Calculations on gaseous WEtF5 with PBE0-D3(BJ) yield a dipole moment of 2.45 D, a HOMO energy of -8.97 eV, a calculated HOMO-LUMO gap of 5.06 eV, a zero-point energy of 201.8 kJ/mol, a standard entropy at 298 K of 425 J/(mol K) and a harmonic wavenumber of the strongest infrared band of 700 cm-1.
Calculations on the step along [1-11] on the (110) surface of RuAl in Pm-3m (unreconstructed, one layer high, from the vicinal (4 3 -1) surface with terraces 8.5 Å wide) with PBEsol (remark: such dipoles came out smaller than the few measured ones) yield a step dipole moment per period (positive if it lowers the work function) of 0.087 D.
Calculations on a Ga atom (bonded to 4 O; 3.73 Å from the defect) at an O vacancy holding one H (charge -1; as H on metal; the missing O was bonded to 2 Ga and 1 Zn; nearest metals Ga at 1.9 Å, Zn at 2.5 Å, Ga at 2.9 Å, Ga at 3.1 Å and In at 3.6 Å) in amorphous-phase InGaZnO₄ with r2SCAN (remark: not checked against measurements; a learned potential made the glass; metals trap two of the electrons, and in HSE06 such forms are almost never as stable as charge +1; includes a lasting rearrangement of the glass; without the cell's charged background, about 0.2 eV higher per unit of positive charge; with the core hole its sign may differ) yield an initial-state Ga 1s binding-energy shift (relative to its element's mean in the defect-free film) of 0.25 eV and an initial-state Ga 1s binding-energy shift (relative to the same atom without the defect) of -0.08 eV.
Calculations on the reaction GeCl2(g) + Cl* → GeCl3* (insertion in a surface bond) at a surface Si atom on Cl/Si(001)-(2×1) surface (simulation cell of area 2.36 nm²) with r²SCAN+rVV10 (remark: so low a frequency is only rough) yield a lower bound on the transition state's imaginary frequency of 125 cm-1.
With r²SCAN+rVV10, we obtain for the etch step (*N)3SiF + HF(g) → (*N)2SiF2 + *NH (HF breaking the Si-N back bond) on amorphous Si3N4 with 4.3 NH2 and 4.3 NH per nm² (at the Si that starts bonded to F at 1.60, N at 1.73, N at 1.76 and N at 1.78 Å, whose 1.78 Å bond breaks, 1.16 nm² cell) (remark: not checked against measurements; one patch of a glass that a learned potential made; one site of one small amorphous model; the surface is metastable, as it has a lower form) an adsorption energy before reaction (negative if bound) of -0.80 eV.
Calculations on an unsupported (0001) film with a thickness of 1.01 nm, made of TaN (tantalum(III) nitride) in P6̄m2 (7 atomic layers, Ta-terminated on both sides, T = 300 K, transport along [112̄0]) with PBEsol + non-self-consistent spin-orbit coupling on rescaled r²SCAN geometries (remark: not checked against measurements; functionals differ widely on its moments) yield a ballistic conductance per width (Fermi level shifted by -0.2 eV) of 10.0 G₀/nm, a ballistic conductance per width (Fermi level shifted by -0.1 eV) of 9.21 G₀/nm, a ballistic conductance per width (Fermi level shifted by +0.1 eV) of 6.96 G₀/nm and a ballistic conductance per width (Fermi level shifted by +0.2 eV) of 5.70 G₀/nm.
Calculations on W_{Co} in CaF2-type cobalt disilicide with PBEsol (remark: not checked against measurements) yield a lowest principal value of the elastic dipole (positive if it expands the crystal) of 3.6 eV, a middle principal value of the elastic dipole (positive if it expands the crystal) of 16.9 eV and a highest principal value of the elastic dipole (positive if it expands the crystal) of 16.9 eV.
Calculations on HBr(aq) + Ga(OH)₂(NHGa(OH)₂(H₂O))(H₂O)(aq) → Ga(OH)₂(NH₂)(H₂O)(aq) + GaBr(OH)₂(H₂O)(aq) (1 M undissociated species in pure water, implicit solvent only) with ωB97M-V/C-PCM//B3LYP-D4 (remark: checked against only a few measurements) yield a Gibbs energy of reaction at 25 °C of -74.8 kJ/mol.
With ωB97M-V//PBE0-D3(BJ), we obtain for the gas-phase reaction Se(NH2)2 → Se(NH2) + NH2 (remark: not checked against measurements) a bond dissociation enthalpy at 298 K of 231.2 kJ/mol, a Gibbs energy of reaction at 298 K and 1 bar of 181 kJ/mol, a Gibbs energy of reaction at 500 K and 1 bar of 147 kJ/mol and a Gibbs energy of reaction at 700 K and 1 bar of 113 kJ/mol.
Calculations on the Al-P complex formed by replacing two Cu atoms with one Al and one P in Cu (copper) in Fm3̄m (108-site supercell, pair separation 3.65 Å, lattice-site separation 3.57 Å, 4 common host neighbors) with PBEsol on rescaled r²SCAN geometries (remark: the same calculation in r2SCAN missed its lab check on indium's pairs in Cu and Ag; may not be converged with the k-mesh) yield a binding energy (positive if they attract) of -0.036 eV.
With ωB97M-V//ωB97X-D3(BJ), we obtain for gas-phase cleavage of Nb(OH)₂⁺ into Nb(OH) and OH with charge retention on OH (remark: not checked against measurements) a dissociation energy at 0 K of 11.58 eV.
With PBE0-D3(BJ), we obtain for the gas-phase reaction [In(nPr)3]2 → 2 In(nPr)3 (remark: the dimer is a loose pair) a dissociation enthalpy at 298 K of 29.4 kJ/mol and a reaction entropy at 298 K and 1 bar of 193 J/(mol K).
With scalar-relativistic CCSD(T), we obtain for an isolated Ar⁰–Fe⁰ atom pair (spin treatment: unrestricted, state: lowest found) (remark: unlike r2SCAN's) a net number of unpaired spins (1.6 Å apart) of 4.
Calculations on the second transition state in the aqueous oxidation of the Si-Ge bond of Si(OSiH3)2(GeH3)-GeH3 (a cluster model of SiGe under its native oxide) by peracetic acid (3 further explicit waters, etchant at 1 mol/L, multistep oxidation; at this point: Ge-O forms, Si-Ge breaks, O-O breaks and 2 H transfers) with B3LYP-D4/C-PCM yield a Si-Ge distance (bond to the leaving group) of 2.481 Å and a magnitude of the imaginary frequency of 419 cm-1.
With rev-vdW-DF2, we obtain for SiH₂Cl₂ on unpassivated, bare Co(0001) (coverage 1.19 per nm², reacted: split into SiCl2 (on Co) and 2 × H (on Co), 2 Si-H bonds opened) (remark: the same calculation in r2SCAN+rVV10 missed its lab check) a reactive adsorption energy from the gas (negative if exothermic) of -2.35 eV.
Calculations on HfCp(NMe2)3 adsorbed on bare monoclinic HfO2(-111) (molecular adsorption, coverage 0.76 nm⁻²) with r²SCAN+rVV10 yield a deformation energy of the surface of 1.52 eV, a deformation energy of the adsorbate of 3.13 eV, an interaction energy of the deformed adsorbate and surface of -7.69 eV and a nonlocal dispersion term of the adsorption energy of -1.25 eV.
Calculations on the reaction GeH4(g) + Cl* → H* + GeH3Cl(g) (exchange with a surface group; the two bonds swap partners) at a surface Ge atom next to Si on Cl-passivated Si(001)-(2×1) (surface supercell of 2.36 nm²) with transition-state theory on RPBE//r²SCAN+rVV10 (remark: not checked against measurements) yield a log10 of the rate of crossing the barrier in s⁻¹ (from the gas at 1 Torr, per free site, 400 °C) of -13.1, a log10 of the rate of crossing the barrier in s⁻¹ (from the gas at 1 Torr, per free site, 600 °C) of -9.4, a log10 of the rate of crossing the barrier in s⁻¹ (from the gas at 1 Torr, per free site, 800 °C) of -7.1 and a log10 of the rate of crossing the barrier in s⁻¹ (from the gas at 1 Torr, per free site, 1000 °C) of -5.4.
With rev-vdW-DF2//r²SCAN+rVV10, we obtain for the reaction [C6H6N]* + MoOCl4 → Cl* + [C6H6N]MoOCl3* at a full inhibitor layer of aniline (bound by aniline → C6H6N* + ½ H2; 2.6 per nm²) on Mo (110), bare (supercell area of 1.54 nm²) (remark: not checked against measurements) a reaction energy (from the separated reactants to the adsorbed products) of -1.18 eV.
Calculations on the reaction O-H* + Ru(dmbd)(CO)3 → O-Ru(CO)3(dmbd·H)* (Ru(dmbd)(CO)3 = tricarbonyl(2,3-dimethylbutadiene)ruthenium) at a full inhibitor layer of bis(dimethylamino)dimethylsilane (bound by SiMe2(NMe2)2 + H* → SiC4H12N* + C2H7N; 2.1 per nm²), less one molecule per cell, on amorphous SiO₂ with 4.1 OH/nm² (supercell area 1.45 nm², p_gas = 10 Pa) with transition-state theory on rev-vdW-DF2//r²SCAN+rVV10 (remark: not checked against measurements; one patch of a glass that a learned potential made; the reference layer relaxed to a lower form; the slab has a lower form; with estimated vibrations) yield a log10 of the net rate per site in s⁻¹, ignoring competing reactions (150 °C) of -24.0, a log10 of the net rate per site in s⁻¹, ignoring competing reactions (250 °C) of -20.1 and a log10 of the net rate per site in s⁻¹, ignoring competing reactions (350 °C) of -17.5.
Calculations on an O atom (bonded to 1 In and 2 Ga; 2.89 Å from the defect) at an O vacancy (charge +2; the missing O was bonded to 3 In and 1 Zn; nearest metals In at 2.2 Å, In at 2.2 Å, In at 2.4 Å, Zn at 2.9 Å and In at 3.6 Å) in amorphous indium gallium zinc oxide with an atomic ratio of In:Ga:Zn = 2:1:1 with r2SCAN (remark: not checked against measurements; a learned potential made the glass; includes a lasting rearrangement of the glass; without the cell's charged background, about 0.2 eV higher per unit of positive charge; with the core hole its sign may differ) yield an initial-state O 1s binding-energy shift (relative to its element's mean in the defect-free film) of 0.43 eV and an initial-state O 1s binding-energy shift (relative to the same atom without the defect) of 0.54 eV.
With HSE06, we obtain for an In atom (bonded to 6 O at 2.05 to 2.38 Å; 5.5 Å into the amorphous InGaZnO4 from the interface) in a stack of amorphous HfO2 on amorphous InGaZnO4 (remark: one small model of the interface) an intrinsic-atomic-orbital (IAO) charge of In (ground state) of 1.21 e.
Calculations on the gas-phase dissociation 2-C4F6⁺ → CF3CCCF2⁺ + F (parent molecule: hexafluoro-2-butyne) with ωB97M-V//ωB97X-D3(BJ) (remark: not checked against measurements) yield a dissociation energy at 0 K of 1.45 eV.
Calculations on an isolated Ge⁰–Cd⁰ atom pair (spin treatment: unrestricted, state: lowest found) with scalar-relativistic ωB97M-V (remark: the basis may hold a barely bound electron too tightly; unlike r2SCAN's) yield a net number of unpaired spins (0.35 Å apart) of 2.
With PBEsol, we obtain for interstitial hafnium diffusion in 4H-carborundum (path: the lowest for long-range travel within one plane, charge +4) (remark: not checked against measurements) a migration barrier of 2.14 eV.